First-principles data

iridium monosilicide in #62, Os impurity, chemical potentials bounded by the elemental phases or spontaneous vacancy formation, competing compounds not considered / optB86b-vdW on r²SCAN geometries (remark: the same calculation in r2SCAN missed its lab check; this route is in doubt) / equilibrium activation energy of diffusion by Ir vacancies, from its most stable site (Ir-rich) 4.41 eV / equilibrium activation energy of diffusion by Ir vacancies, from its most stable site (Si-rich) 3.11 eV